Calculated properties

OsAl [Pm-3m], P trapped at a vacancy of Os, P next to 7 Os and 4 Al, one Al atom moved from its own site to a site of Os / r2SCAN meta-GGA / minimum P-Os distance: 2.36 Å / minimum P-Al distance: 2.72 Å / distance from P to the nearest ideal Al lattice site (vacant): 0.20 Å